Zr2Hf2CoIrSi4 in C222
functional: MACE-MPA-0 (machine-learned potential)
shear modulus (VRH average): 61.79 GPa
aggregate Young's modulus Y (VRH): 164.8 GPa
Poisson's ratio (Voigt–Reuss–Hill average): 0.333
longitudinal sound speed in the polycrystalline material: 5.243 km s⁻¹
transverse sound velocity vt of the polycrystalline aggregate: 2.623 km s⁻¹
θD^el: 342.8 K